Computed values

CoNi2H in P-3m1, No. 164, double counting: fixed, kelvin: 600
functional: r²SCAN+DMFT at 600 K with a fixed double counting, paramagnetic
paramagnetic DMFT band gap: 0.0 eV

Co3GaGe2 in P6/mmm, No. 191, double counting: fixed, kelvin: 600
functional: r²SCAN+DMFT at 600 K with a fixed double counting, paramagnetic
paramagnetic DMFT band gap: 0.0 eV

KTi3Mo10S26 in P-6, No. 174, double counting: fixed, kelvin: 600
functional: r²SCAN+DMFT at 600 K with a fixed double counting, paramagnetic
paramagnetic DMFT band gap: 0.0 eV
m*/m_DFT from DMFT: 1.16

Fe2HfAl in Fm-3m, double counting: fixed, kelvin: 600
functional: r²SCAN+DMFT at 600 K with a fixed double counting, paramagnetic
paramagnetic DMFT band gap: 0.0 eV

NaCu3Ti4O12 in Im-3, No. 204, double counting: following, kelvin: 600
functional: r²SCAN+DMFT at 600 K, paramagnetic
paramagnetic DMFT band gap: 0.0 eV

KCo2ThN2 in P42/mcm, No. 132, double counting: following, kelvin: 600
functional: r²SCAN+DMFT at 600 K, paramagnetic
paramagnetic DMFT band gap: 0.0 eV
largest long-time local moment (z component, paramagnetic DMFT): 1.30 μB
highest DMFT-calculated instantaneous local moment along the quantization axis: 1.74 μB

kagome Fe3Sn2, double counting: fixed, kelvin: 600
functional: r²SCAN+DMFT at 600 K with a fixed double counting, paramagnetic
paramagnetic DMFT band gap: 0.0 eV
largest long-time local moment (z component, paramagnetic DMFT): 1.63 μB
highest DMFT-calculated instantaneous local moment along the quantization axis: 2.26 μB

V6Ni16Si7 G-phase, double counting: fixed, kelvin: 600
functional: r²SCAN+DMFT at 600 K with a fixed double counting, paramagnetic
paramagnetic DMFT band gap: 0.0 eV
m*/m_DFT from DMFT: 1.49

tetragonal iron hemiboride in I4/mcm, No. 140, double counting: fixed, kelvin: 600
functional: r²SCAN+DMFT at 600 K with a fixed double counting, paramagnetic
paramagnetic DMFT band gap: 0.0 eV
experiment: Fe2B (I4/mcm): band gap = 0 eV (a metal, no gap)

Fe5Ni6Ga in P-3m1, No. 164, double counting: fixed, kelvin: 600
functional: r²SCAN+DMFT at 600 K with a fixed double counting, paramagnetic
paramagnetic DMFT band gap: 0.0 eV
largest long-time local moment (z component, paramagnetic DMFT): 2.35 μB
highest DMFT-calculated instantaneous local moment along the quantization axis: 2.65 μB

L10 NiPd in P4/mmm, double counting: fixed, kelvin: 600
functional: r²SCAN+DMFT at 600 K with a fixed double counting, paramagnetic
paramagnetic DMFT band gap: 0.0 eV
largest long-time local moment (z component, paramagnetic DMFT): 0.52 μB

CaCoC2 in Amm2, No. 38, double counting: fixed, kelvin: 600
functional: r²SCAN+DMFT at 600 K with a fixed double counting, paramagnetic
paramagnetic DMFT band gap: 0.0 eV